Computed values

With r2SCAN meta-GGA, we obtain for SrRh6Sn3Sb (P-6m2) a permittivity at 633 nm (ε1) of -1.4 and a permittivity at 633 nm (ε2) of 19. Calculations on Mg6Pd2Pt (P-3m1) with r2SCAN meta-GGA yield a permittivity at 633 nm (ε1) of -11 and a permittivity at 633 nm (ε2) of 12. Calculations on NiPd3Te8 (C2/m) with r²SCAN+rVV10 yield a permittivity at 633 nm (ε1) of -21 and a permittivity at 633 nm (ε2) of 21. Calculations on Zr4RhPd (P4/mmm) with r2SCAN meta-GGA yield a permittivity at 633 nm (ε1) of -3.1 and a permittivity at 633 nm (ε2) of 31. Calculations on La2Au2Ga (P4/mbm) with r2SCAN meta-GGA yield a permittivity at 633 nm (ε1) of -7.1 and a permittivity at 633 nm (ε2) of 17. With r2SCAN meta-GGA, we obtain for Sc2NbZn6 (P6/mmm) a permittivity at 633 nm (ε1) of -0.32 and a permittivity at 633 nm (ε2) of 15. Calculations on La3AuN (Cmcm) with r²SCAN+rVV10 yield a permittivity at 633 nm (ε1) of -3.1 and a permittivity at 633 nm (ε2) of 12. Calculations on Sr3Pt7Sn2 (R-3m) with r2SCAN meta-GGA yield a permittivity at 633 nm (ε1) of -7.3 and a permittivity at 633 nm (ε2) of 16. Calculations on SrAg4In8 (I4/mmm) with r2SCAN meta-GGA yield a permittivity at 633 nm (ε1) of -23 and a permittivity at 633 nm (ε2) of 24. Calculations on In3Sn2Bi (P21/m) with r2SCAN meta-GGA yield a permittivity at 633 nm (ε1) of -31 and a permittivity at 633 nm (ε2) of 29. Calculations on SrRhGa3 (P63/mmc) with r2SCAN meta-GGA yield a permittivity at 633 nm (ε1) of -7.2 and a permittivity at 633 nm (ε2) of 16. Calculations on Cr3S4 (Fd-3m) with r2SCAN meta-GGA yield a permittivity at 633 nm (ε1) of 4.4 and a permittivity at 633 nm (ε2) of 8.5. Calculations on Cu5Zn (Amm2) with r2SCAN meta-GGA yield a permittivity at 633 nm (ε1) of -17 and a permittivity at 633 nm (ε2) of 12. With r2SCAN meta-GGA, we obtain for Th2Cu4GaSi3 (P-4m2) a permittivity at 633 nm (ε1) of 5.5 and a permittivity at 633 nm (ε2) of 23. Calculations on LaAuAsF (P4/nmm) with r2SCAN meta-GGA yield a permittivity at 633 nm (ε1) of 22 and a permittivity at 633 nm (ε2) of 11. With r2SCAN meta-GGA, we obtain for Ca4Pt3Ag (Pmm2) a permittivity at 633 nm (ε1) of -1.5 and a permittivity at 633 nm (ε2) of 18. Calculations on Ni3Pt4Zn (I4/mmm) with r2SCAN meta-GGA yield a permittivity at 633 nm (ε1) of -10 and a permittivity at 633 nm (ε2) of 23. Calculations on Ni2Zn2Al (Imma) with r2SCAN meta-GGA yield a permittivity at 633 nm (ε1) of -5.2 and a permittivity at 633 nm (ε2) of 11. With r2SCAN meta-GGA, we obtain for Sr2AgAu6Si (C2/m) a permittivity at 633 nm (ε1) of -8.8 and a permittivity at 633 nm (ε2) of 13. With r2SCAN meta-GGA, we obtain for CaCu4ZnGa2 (R-3m) a permittivity at 633 nm (ε1) of -16 and a permittivity at 633 nm (ε2) of 12. Calculations on BaSrMg2Ge2 (P4mm) with r2SCAN meta-GGA yield a permittivity at 633 nm (ε1) of 22 and a permittivity at 633 nm (ε2) of 15. Calculations on Ba2InGa2 (C2/c) with r2SCAN meta-GGA yield a permittivity at 633 nm (ε1) of -2.2 and a permittivity at 633 nm (ε2) of 17. With r2SCAN meta-GGA, we obtain for Ca2RhN2 (I4/mmm) a permittivity at 633 nm (ε1) of 9.9 and a permittivity at 633 nm (ε2) of 11. With r2SCAN meta-GGA, we obtain for Y5Ru2In2 (Cmce) a permittivity at 633 nm (ε1) of -5.5 and a permittivity at 633 nm (ε2) of 17.